Computed values

L10 VIr (P4/mmm), Pt substituting for Ir, 1 in 16 by rev-vdW-DF2 -> density of states within about 0.4 eV of the Fermi energy 1.042 states/eV per atom
tetragonal SrTe2(100) surface (I4/mcm), film 13.8 angstroms in thickness by WC -> calculated Eg^dir 1.134 eV
trigonal Ti3Pd4In2(0001) surface (P-3m1), film 8.5 angstroms in thickness by DFT (PBEsol) (remark: doubtful) -> net spin moment 0.00 μ_B/atom
cubic HfIr2Zn (Fm-3m) by HSE06 hybrid DFT (remark: doubtful) -> density of states within about 0.4 eV of the Fermi energy 0.088 states/eV per atom